DFT results

1. Ag2 Rh1 Sr3 [Pnma]: DFT-r2SCAN Sr 4d projected DOS at the Fermi level (states/eV per Sr atom) 0.61, Rh 4d projected DOS at the Fermi level (states/eV per Rh atom) 0.59, Ag 4d projected DOS at the Fermi level (states/eV per Ag atom) 0.045
2. Rh5 U1 Zn2 [I4/mmm]: DFT-r2SCAN U 6d projected DOS at the Fermi level (states/eV per U atom) 0.13, U 5f projected DOS at the Fermi level (states/eV per U atom) 0.45, Rh 4d projected DOS at the Fermi level (states/eV per Rh atom) 0.60, Zn 3d projected DOS at the Fermi level (states/eV per Zn atom) 0.009
3. Cr8 Cu1 Fe3 S16 [P-4m2]: DFT-r2SCAN Cu 3d projected DOS at the Fermi level (states/eV per Cu atom) 0.074, Fe 3d projected DOS at the Fermi level (states/eV per Fe atom) 1.93, Cr 3d projected DOS at the Fermi level (states/eV per Cr atom) 0.13, S 3p projected DOS at the Fermi level (states/eV per S atom) 0.063
4. Ca1 Li1 Pb1 [P-6m2]: DFT-r2SCAN Ca 3d projected DOS at the Fermi level (states/eV per Ca atom) 0.28, Pb 6s projected DOS at the Fermi level (states/eV per Pb atom) 0.007, Pb 6p projected DOS at the Fermi level (states/eV per Pb atom) 0.65
5. LiMgPd2Al2 [P-3m1]: DFT-r2SCAN Pd 4d projected DOS at the Fermi level (states/eV per Pd atom) 0.16, Al 3p projected DOS at the Fermi level (states/eV per Al atom) 0.37
6. Al1 Gd1 Pd1 [Pnma]: DFT-r2SCAN Gd 5d projected DOS at the Fermi level (states/eV per Gd atom) 0.58, Gd 4f projected DOS at the Fermi level (states/eV per Gd atom) 0.037, Pd 4d projected DOS at the Fermi level (states/eV per Pd atom) 0.12, Al 3p projected DOS at the Fermi level (states/eV per Al atom) 0.44
7. B4 Ce1 Co4 [P42/nmc]: DFT-r2SCAN Ce 5d projected DOS at the Fermi level (states/eV per Ce atom) 0.17, Ce 4f projected DOS at the Fermi level (states/eV per Ce atom) 0.42, Co 3d projected DOS at the Fermi level (states/eV per Co atom) 0.27, B 2p projected DOS at the Fermi level (states/eV per B atom) 0.13
8. Al7 Cu5 Eu1 [Imm2]: DFT-r2SCAN Eu 5d projected DOS at the Fermi level (states/eV per Eu atom) 0.46, Eu 4f projected DOS at the Fermi level (states/eV per Eu atom) 0.74, Cu 3d projected DOS at the Fermi level (states/eV per Cu atom) 0.075, Al 3p projected DOS at the Fermi level (states/eV per Al atom) 0.23
9. Co2 Fe13 [C2/m]: DFT-r2SCAN Fe 3d projected DOS at the Fermi level (states/eV per Fe atom) 0.65, Co 3d projected DOS at the Fermi level (states/eV per Co atom) 0.29
10. Cu1 Ga3 Ir4 La2 [P-4m2]: DFT-r2SCAN La 5d projected DOS at the Fermi level (states/eV per La atom) 0.41, La 4f projected DOS at the Fermi level (states/eV per La atom) 0.057, Ir 5d projected DOS at the Fermi level (states/eV per Ir atom) 0.34, Cu 3d projected DOS at the Fermi level (states/eV per Cu atom) 0.10, Ga 4s projected DOS at the Fermi level (states/eV per Ga atom) 0.056, Ga 4p projected DOS at the Fermi level (states/eV per Ga atom) 0.37
11. Sc2Ru3Sn [P-3m1]: DFT-r2SCAN Sc 3d projected DOS at the Fermi level (states/eV per Sc atom) 0.27, Ru 4d projected DOS at the Fermi level (states/eV per Ru atom) 0.84, Sn 5s projected DOS at the Fermi level (states/eV per Sn atom) 0.044, Sn 5p projected DOS at the Fermi level (states/eV per Sn atom) 0.36
12. Ni2 Rh1 Y6 [Immm]: DFT-r2SCAN Y 4d projected DOS at the Fermi level (states/eV per Y atom) 0.83, Ni 3d projected DOS at the Fermi level (states/eV per Ni atom) 0.38, Rh 4d projected DOS at the Fermi level (states/eV per Rh atom) 0.22